Simulation summary

PBEsol, quasi-harmonic to first order gives B2 ZnAu a mean linear thermal expansivity at 300 K calculated with the PBEsol functional of 23.4 ppm/K and a mode-averaged Grüneisen parameter at 300 K calculated with the PBEsol functional of 3.70. Experimentally, ZnAu (Pm-3m) has a linear thermal expansion coefficient of 16.4 10⁻⁶/K (293 K).

PBEsol, quasi-harmonic to first order predicts that Bi2PbBa2 (space group No. 71) has a mean linear thermal expansivity at 300 K calculated with the PBEsol functional of 17.0 ppm/K, a DFT-PBEsol average linear TEC in the range 300–1000 K of 17.2 ppm/K, a mode-averaged Grüneisen parameter at 300 K calculated with the PBEsol functional of 1.58 and an isochoric thermal pressure coefficient at 300 K calculated with the PBEsol functional of 1.75 MPa/K.

PBEsol, quasi-harmonic to first order gives AcB2C2 (space group No. 127) a mean linear thermal expansivity at 300 K calculated with the PBEsol functional of 4.7 ppm/K, a DFT-PBEsol average linear TEC in the range 300–1000 K of 5.9 ppm/K and a mode-averaged Grüneisen parameter at 300 K calculated with the PBEsol functional of 1.04.

PBEsol, quasi-harmonic to first order predicts that Ag2CuY2 (space group No. 139) has a mean linear thermal expansivity at 300 K calculated with the PBEsol functional of 14.3 ppm/K, a DFT-PBEsol average linear TEC in the range 300–1000 K of 14.6 ppm/K, a mode-averaged Grüneisen parameter at 300 K calculated with the PBEsol functional of 1.73 and an isochoric thermal pressure coefficient at 300 K calculated with the PBEsol functional of 3.49 MPa/K.

PBEsol, quasi-harmonic to first order predicts that Pb2CdTb2Li (space group No. 156) has a mean linear thermal expansivity at 300 K calculated with the PBEsol functional of 15.9 ppm/K, a DFT-PBEsol average linear TEC in the range 300–1000 K of 16.4 ppm/K, a mode-averaged Grüneisen parameter at 300 K calculated with the PBEsol functional of 1.63 and an isochoric thermal pressure coefficient at 300 K calculated with the PBEsol functional of 2.68 MPa/K.

PBEsol, quasi-harmonic to first order predicts that D022 Ga3Nb has a mean linear thermal expansivity at 300 K calculated with the PBEsol functional of 11.3 ppm/K, a DFT-PBEsol average linear TEC in the range 300–1000 K of 11.8 ppm/K, a mode-averaged Grüneisen parameter at 300 K calculated with the PBEsol functional of 1.80 and an isochoric thermal pressure coefficient at 300 K calculated with the PBEsol functional of 4.56 MPa/K.

PBEsol, quasi-harmonic to first order gives AlGaSb2 (space group No. 115) a mean linear thermal expansivity at 300 K calculated with the PBEsol functional of 5.4 ppm/K, a DFT-PBEsol average linear TEC in the range 300–1000 K of 6.0 ppm/K, a mode-averaged Grüneisen parameter at 300 K calculated with the PBEsol functional of 0.64 and an isochoric thermal pressure coefficient at 300 K calculated with the PBEsol functional of 0.85 MPa/K.

PBEsol, quasi-harmonic to first order gives Th5Sb4 (space group P63/mcm) a mean linear thermal expansivity at 300 K calculated with the PBEsol functional of 9.4 ppm/K, a DFT-PBEsol average linear TEC in the range 300–1000 K of 9.8 ppm/K, a mode-averaged Grüneisen parameter at 300 K calculated with the PBEsol functional of 1.72 and an isochoric thermal pressure coefficient at 300 K calculated with the PBEsol functional of 2.52 MPa/K.

PBEsol, quasi-harmonic to first order predicts that skutterudite Os4CeP12 has a mean linear thermal expansivity at 300 K calculated with the PBEsol functional of 5.7 ppm/K, a DFT-PBEsol average linear TEC in the range 300–1000 K of 6.6 ppm/K, a mode-averaged Grüneisen parameter at 300 K calculated with the PBEsol functional of 1.42 and an isochoric thermal pressure coefficient at 300 K calculated with the PBEsol functional of 3.24 MPa/K.

PBEsol, quasi-harmonic to first order gives BiNaTe2 (space group No. 166) a mean linear thermal expansivity at 300 K calculated with the PBEsol functional of 22.3 ppm/K, a mode-averaged Grüneisen parameter at 300 K calculated with the PBEsol functional of 1.51 and an isochoric thermal pressure coefficient at 300 K calculated with the PBEsol functional of 1.90 MPa/K.

PBEsol, quasi-harmonic to first order predicts that ZrGeSb (space group No. 129) has a mean linear thermal expansivity at 300 K calculated with the PBEsol functional of 10.3 ppm/K, a DFT-PBEsol average linear TEC in the range 300–1000 K of 10.7 ppm/K, a mode-averaged Grüneisen parameter at 300 K calculated with the PBEsol functional of 1.71 and an isochoric thermal pressure coefficient at 300 K calculated with the PBEsol functional of 3.31 MPa/K.

PBEsol, quasi-harmonic to first order predicts that CaBa7 (space group No. 229) has a mean linear thermal expansivity at 300 K calculated with the PBEsol functional of 20.4 ppm/K, a mode-averaged Grüneisen parameter at 300 K calculated with the PBEsol functional of 0.77 and an isochoric thermal pressure coefficient at 300 K calculated with the PBEsol functional of 0.59 MPa/K.